DD-PBE0 on HSE06 geometries predicts that the (Ga_Al–H_i) defect complex in wurtzite AlN (P63mc) (charge 0, spin 1/2, about Cs symmetry, nucleus: H with 3 Al at 1.97 Å and 3 N at 2.11 to 2.12 Å, part of the defect and with the most spin) (remark: this charge is never the stable one) has a ¹H isotropic hyperfine coupling constant of 1161 MHz, a ¹H dipolar hyperfine coupling T (A∥ = a_iso + 2T) of -0.18 MHz and a Voronoi atomic spin population ρ of 0.543 electrons.
DFT-HSE06 gives a vacancy of Ge next to interstitial H in diamond-cubic Ge (Fd-3m) (at the measured lattice, charge -2, spin 1/2, about Cs symmetry, nucleus: H with 1 Ge at 1.55 Å, part of the defect, 2.64 Å from the atom with the most spin) (remark: probably depends on the cell's size; sensitive to the k-mesh) a ¹H isotropic hyperfine coupling constant of -0.96 MHz, a ¹H dipolar hyperfine coupling T (A∥ = a_iso + 2T) of -1.58 MHz and a Voronoi atomic spin population ρ of 0.027 electrons.
r2SCAN on HSE06 geometries gives the (Sr_Hf–H_i) defect complex in ordered Hf0.5Zr0.5O2 (Pc) (polar orthorhombic phase, Hf and Zr in alternate (001) planes, charge 0, spin 1/2, about C1 symmetry, nucleus: H with 1 O at 0.97 Å, 1 Zr at 2.42 Å, 1 Hf at 2.43 Å and 1 Sr at 2.81 Å, part of the defect, 3.95 Å from the atom with the most spin) (remark: this charge is never the stable one) a ¹H isotropic hyperfine coupling constant of -0.08 MHz, a ¹H dipolar hyperfine coupling T (A∥ = a_iso + 2T) of 0.89 MHz and a Voronoi atomic spin population ρ of 0.000 electrons.